Calculated properties

Y2.5Zr2.5Ge3 (P63/mcm), substitutionally disordered alloy by DFT (r2SCAN) => heat of mixing 73.7 meV per atom, alloy interaction parameter 0.472 eV per shared site, net spin magnetization 0.09 μ_B/atom, D_calc 6.22 g/cm^3, relative volume deviation from Vegard's law -0.6 %
barium iron sulfide Ba5Fe4S11 (Pmn21), (100)-oriented surface, S termination above Ba and BaS, from the bulk band edges by hybrid DFT (HSE06) => IP 5.2 eV
arsenopyrite-type RuSbS(001) slab, Sb termination above S by DFT (r2SCAN) => Sb surface-atom displacement along the outward normal, referenced to the slab center -0.11 Å
3C-SiC (F-43m), vacancy–P defect pair (V_{Si}–P_{Si}) by DFT (r2SCAN) (remark: P_Si–v_Si(+1) can rearrange into a lower defect; P_Si–v_Si can rearrange into a lower defect) => (+/0) donor level above the valence band 0.47 eV
AgSbAsO6(11-3) slab (C2/c), O termination above half a plane of Ag, AsO2 and O by DFT (r2SCAN) => O surface-atom displacement along the outward normal, referenced to the slab center -0.01 Å
yttrium rhodium silicide Y2RhSi3 (P63/mmc), (10-10)-oriented surface, half a plane of Y termination above Y by DFT (r2SCAN) => workfunction 3.1 eV
iron aluminum germanide Fe3AlGe (R-3m), (01-12)-oriented surface, FeAl termination above 2 Fe by DFT (r2SCAN) => Fe surface-atom displacement along the outward normal, referenced to the slab center 0.06 Å, Al surface-atom displacement along the outward normal, referenced to the slab center 0.22 Å
calcium manganese oxide Ca3Mn2O6 (I4/mmm), (101)-oriented surface, MnO termination above O, from the bulk band edges by hybrid DFT (HSE06) => IP 4.9 eV
barium palladium phosphide BaPd2P4 (I4/mmm), (101)-oriented surface, half a plane of Ba termination above Pd by DFT (r2SCAN) => surface energy γ 0.7 J/m²
Tb-Ni-Ga compound TbNiGa (Pnma), (001)-oriented surface, Ga termination above Ni by DFT (r2SCAN) => isotropic part of the surface stress tensor (positive for tension) 1.1 N/m
Ti2Te3 (R-3), (2-1-16) surface, ending in 3 Te over Ti by r2SCAN+rVV10 => isotropic part of the surface stress tensor (positive for tension) 0.5 N/m
Cd2SnGeP4 (I-4), O atom occupying a P lattice site (O_{P}), at the chemical potential limit most favorable to the defect by r2SCAN with HSE06 band edges (remark: further charges may be stable) => defect formation energy at the valence band maximum (q = +1) 1.06 eV, defect formation energy at the valence band maximum (q = -1) 2.78 eV
barium gallium oxide Ba2Ga6O11 (Pnnm), H interstitial defect (H_{i}) by r2SCAN with HSE06 band edges => (+/-) transition level above the valence band 3.47 eV, (+/-) transition level below the conduction band 1.07 eV
m-ZrO2, H–Al defect pair (H_{i}–Al_{Zr}) by hybrid DFT (HSE06) => association energy for Al_{Zr}[0] + H_{i}[+] ⇌ (Al_{Zr}–H_{i})[+] (positive if bound) 0.40 eV, association energy for Al_{Zr}[-] + H_{i}[+] ⇌ (Al_{Zr}–H_{i})[0] (positive if bound) 0.78 eV, association energy for Al_{Zr}[-] + H_{i}[-] ⇌ (Al_{Zr}–H_{i})[2-] (positive if bound) 0.09 eV
KAsOF4 (P21/c), (001) surface, ending in 2 F over KF by DFT (r2SCAN) => surface energy γ 0.1 J/m²
In4GeS4(100) slab (Pa-3), In termination above In and 2 S, from the bulk band edges by hybrid DFT (HSE06) => IP 6.1 eV